r2SCAN predicts that Cl at the Te position (Cl_{Te}) (site 1 of 2) in BaIn2Te4 in Cccm, No. 66 (site fraction 1/16) has a lattice parameter a of 7.246 angstrom, a b-axis lattice constant of 12.19 angstrom, a c of 12.29 angstrom, a ⟨dNN⟩ (dopant site, 2-fold coordination) of 2.742 angstrom and a ΔV_atom/V_atom of -0.707 %. N12 predicts that Cd at the Sb position (Cd_{Sb}) in a sheet of Cu2Sb2S5 (site fraction 1/8) (remark: doubtful: it includes the strain energy of another functional's geometry) has a ΔE_sub of 0.4 eV.